Simulation summary

According to r2SCAN meta-GGA, a CuInP2S6-type monolayer of CuScP2Se6 (polar-start relaxation, P pointing up) (remark: not checked against measurements; another form is lower than the polar one) has a calculated bandgap of 1.79 eV. According to r2SCAN+rVV10, a bilayer of H-WSeTe (Te-W-Se from the bottom) on H-WSeTe (Se-W-Te from the bottom) in AbA BcB stacking (stacking listed bottom to top, anions in uppercase) (remark: not checked against measurements) has a calculated bandgap of 1.43 eV. At the HSE06 on r2SCAN+rVV10 geometries level, wurtzite AlN with Ga on 4.17% of the cation sites and Lu on 4.17% of the cation sites (stress-free, one quasi-random Al44Ga2Lu2N48 cell) (remark: this method missed its lab check) shows a calculated bandgap (counting any defect levels) of 5.32 eV. At the DFT-LDA level, calcium-doped ZnS, rocksalt phase, doping level 33.3% of cation sites (stress-free, Zn32Ca16S48 SQS supercell, one configuration) (remark: the same calculation in HSE06 missed its lab check) shows a calculated bandgap (counting any defect levels) of 1.69 eV. According to HSE06 on r2SCAN+rVV10 geometries, Al-doped ferroelectric ZrO2 (Pca21, 12.5% cation substitution, 3.12% of O sites vacant for charge compensation) with dopants filling adjacent (001) cation planes one after another (zero stress, Zr28Al4O62 supercell, lowest-energy unconstrained polarization switching path found for 32 formula units) (remark: the polar phase is strongly distorted) has a calculated bandgap (at the transition state) of 5.39 eV. According to DFT-LDA, antipolar o-HfO2 (Pbca) with 6.25% Nd cation substitution compensated by 1.56% vacancies on the O sublattice (coherent with the (001) plane of the polar phase at 0% biaxial strain, in its own most stable orientation, one SQS supercell (Hf30Nd2O63)) (remark: not checked against measurements; 4f levels left out) has a calculated bandgap (counting any defect levels) of 4.05 eV. At the HSE06 on r2SCAN+rVV10 geometries level, HfO2 in the antipolar Pbca structure, dual-substituted on the cation sublattice with 6.25% Ca and 6.25% W (stress-free, Hf28Ca2W2O64 SQS supercell, one configuration) (remark: not checked against measurements) shows a calculated bandgap (counting any defect levels) of 3.88 eV. At the HSE06 on r2SCAN+rVV10 geometries level, the polar Pca2₁ phase of HfO2 with 6.25 cat.% La and compensating vacancies on 1.56% of O sites ((001) film, 0% biaxial strain, Hf30La2O63 SQS cell, homogeneous polarization switching via the tetragonal phase) (remark: the tetragonal structure is distorted) shows a calculated bandgap (at the transition state) of 5.19 eV. At the r2SCAN meta-GGA level, layered hexagonal AlN co-doped with 4.17 cat% Sr and 4.17 cat% Hf, held flat (stress-free, Al44Sr2Hf2N48 SQS supercell, one configuration) (remark: the same calculation in HSE06 missed its lab check) shows a calculated bandgap (counting any defect levels) of 3.08 eV. At the HSE06 on r2SCAN+rVV10 geometries level, α-PbO2-type TiO2 with 1 Bi for Ti and 1 Ta for Ti in 16 formula units (lowest arrangement found, stress-free, space group P1) (remark: not checked against measurements; the α-PbO2-type cell's phonons weren't tested) shows a calculated bandgap of 2.96 eV. According to HSE06 on r2SCAN+rVV10 geometries, polar orthorhombic (Pca21) ZrO2 with Mg on 3.12% of the cation sites and Mo on 3.12% of the cation sites (stress-free, one quasi-random Zr30MgMoO64 cell, uniform polarization reversal with oxygen crossing the cation planes, through Pbcm) has a calculated bandgap (at the transition state) of 3.07 eV. According to HSE06 on r2SCAN+rVV10 geometries, the polar Pca2₁ phase of HfO2 with 12.5 cat.% Gd and compensating vacancies on 3.12% of O sites (Hf28Gd4O62 SQS (one configuration), (111) film strained biaxially by 0%, collective polarization reversal with role reversal of polar and spacer layers) (remark: 4f levels left out) has a calculated bandgap (at the transition state) of 5.46 eV. According to GGA-PBEsol, (Al,V)-codoped HfO2 in the non-polar Pbcn phase, with Al on 3.12% and V on 3.12% of cation sites (stress-free, Hf30AlVO64 SQS supercell, one configuration) (remark: not checked against measurements) has a calculated bandgap (counting any defect levels) of 2.13 eV. According to HSE06 on r2SCAN+rVV10 geometries, polar orthorhombic (Pca21) Hf0.5Zr0.5O2 with Al on 3.12% of the cation sites, Gd on 3.12% of the cation sites and compensating vacancies on 1.56% of the O sites (stress-free, one quasi-random Hf15Zr15AlGdO63 cell, lowest unconstrained path found for polarization reversal in 32 formula units) (remark: 4f levels left out) has a calculated bandgap (at the transition state) of 5.77 eV. At the DFT-LDA level, NaCl-type Zn0.67Mg0.33O with Si on 2.08% of cation sites, compensated by 2.08% cation-site vacancies (stress-free, Zn30Mg16SiO48 SQS supercell, one configuration) (remark: the same calculation in HSE06 missed its lab check) shows a calculated bandgap (counting any defect levels) of 1.84 eV. According to HSE06 on r2SCAN+rVV10 geometries, wz-GaN:Mg,Ti with 8.33% Mg and 8.33% Ti as percentages of all cation sites ((0001) layer under equibiaxial strain of 0%, one Ga40Mg4Ti4N48 special quasi-random cell, domain-wall-free polarity inversion through the h-BN-like layered structure) has a calculated bandgap (at the transition state) of 2.90 eV. At the DFT-LDA level, perovskite BaZrO3:Zn,Nb (1 Zn_Zr + 2 Nb_Zr per 8 f.u.) (most stable configuration found, cell and ions fully relaxed, P4/m symmetry) (remark: not checked against measurements) shows a calculated bandgap of 2.01 eV. At the HSE06 on r2SCAN+rVV10 geometries level, polar orthorhombic (Pca21) ZrO2 with La on 12.5% of the cation sites and Mo on 6.25% of the cation sites (stress-free, one quasi-random Zr26La4Mo2O64 cell, uniform polarization reversal through the tetragonal structure) (remark: the tetragonal structure is distorted) shows a calculated bandgap (at the transition state) of 3.26 eV. At the HSE06 on r2SCAN+rVV10 geometries level, antiparallel (AP) GaSe-type AlS on HfS2, stacked AbC BaaB from bottom to top (registry given bottom first, anions in caps, strained to a shared lattice constant a) (remark: not checked against measurements) shows a calculated bandgap of 1.65 eV. According to HSE06 on r2SCAN+rVV10 geometries, the polar Pca2₁ phase of Hf0.5Zr0.5O2 with 6.25 cat.% Lu and compensating vacancies on 1.56% of O sites (coherent with the (001) plane of the polar phase at -2% biaxial strain, in its own most stable orientation, one SQS supercell (Hf15Zr15Lu2O63)) (remark: not checked against measurements) has a calculated bandgap (counting any defect levels) of 4.96 eV. At the HSE06 on r2SCAN+rVV10 geometries level, zincblende ZnO with 4.17% of the anion sites occupied by Se (no applied stress or strain, modeled with a Zn48O46Se2 cell) (remark: this method missed its lab check) shows a calculated bandgap (counting any defect levels) of 2.13 eV. At the HSE06 on r2SCAN+rVV10 geometries level, anatase TiO2 with 4 Sb for Ti and 1 Ti vacancy in 12 formula units (lowest arrangement found, stress-free, space group P1) (remark: not checked against measurements) shows a calculated bandgap of 4.34 eV. At the DFT-LDA level, tetragonal (P42/nmc) HfO2 with Y on 6.25% of the cation sites and H on 3.12% of the anion sites (stress-free, one quasi-random Hf30Y2O62H2 cell) (remark: not checked against measurements) shows a calculated bandgap (counting any defect levels) of 4.12 eV. At the DFT-LDA level, Be+Ti co-substituted AlN in the zinc blende structure (cation site fractions: Be 4.17%, Ti 4.17%) (stress-free, Al44Be2Ti2N48 SQS supercell, one configuration) (remark: the same calculation in HSE06 missed its lab check) shows a calculated bandgap (counting any defect levels) of 2.55 eV. At the DD-PBE0 on r2SCAN+rVV10 geometries level, 2 Zr_Mg + 4 Li_Mg in 16-formula-unit rock-salt MgO (most stable configuration found, cell and ions fully relaxed, C2/m symmetry) (remark: not checked against measurements) shows a calculated bandgap of 7.29 eV. At the HSE06 on r2SCAN+rVV10 geometries level, antipolar orthorhombic (Pbca) ZrO2 with La on 6.25% of the cation sites and Nb on 6.25% of the cation sites (clamped to the polar phase's (001) plane at -2% biaxial strain, in its own lowest orientation, one quasi-random Zr28La2Nb2O64 cell) (remark: not checked against measurements) shows a calculated bandgap (counting any defect levels) of 4.55 eV. At the HSE06 on r2SCAN+rVV10 geometries level, the polar Pca2₁ phase of Hf0.5Zr0.5O2 with 3.12 cat.% Ba and compensating vacancies on 1.56% of O sites (coherent with the (001) plane of the polar phase at +2% biaxial strain, in its own most stable orientation, one SQS supercell (Zr16Hf15BaO63)) (remark: not checked against measurements) shows a calculated bandgap (counting any defect levels) of 5.40 eV. At the HSE06 on r2SCAN+rVV10 geometries level, the polar Pca2₁ phase of Hf0.5Zr0.5O2 with 6.25 cat.% Mg and compensating vacancies on 3.12% of O sites (coherent with the (111) plane of the polar phase at +2% biaxial strain, in its own most stable orientation, one SQS supercell (Hf15Zr15Mg2O62)) (remark: not checked against measurements) shows a calculated bandgap (counting any defect levels) of 5.46 eV. According to HSE06 on r2SCAN+rVV10 geometries, wz-GaN:Sr,Ti with 4.17% Sr and 4.17% Ti as percentages of all cation sites (fully relaxed, one Ga44Sr2Ti2N48 SQS, uniform switching through the layered hexagonal (P6_3/mmc) structure) has a calculated bandgap (at the transition state) of 2.62 eV. According to HSE06 on r2SCAN+rVV10 geometries, titanium-doped ZrO2 in the polar Pca2_1 phase, Ti on 12.5% of cation sites (coherent with the (111) plane of the polar phase at 0% biaxial strain, in its own most stable orientation, one SQS supercell (Zr28Ti4O64)) (remark: not checked against measurements) has a calculated bandgap (counting any defect levels) of 4.61 eV. According to HSE06 on r2SCAN+rVV10 geometries, the polar Pca2₁ phase of Hf0.75Zr0.25O2 with 3.12 cat.% Ca and compensating vacancies on 1.56% of O sites (zero stress, single Hf23Zr8CaO63 SQS, lowest-energy unconstrained switching path found, 32 f.u. reversed) has a calculated bandgap (at the transition state) of 5.55 eV. According to r2SCAN+rVV10, layered hexagonal phase of Al0.67Sc0.33N with an yttrium cation fraction of 16.7%, constrained to stay flat (+2% biaxial strain relative to the wurtzite phase's (0001) plane, one Al24Sc16Y8N48 SQS cell) (remark: the same calculation in HSE06 missed its lab check) has a calculated bandgap (counting any defect levels) of 1.34 eV.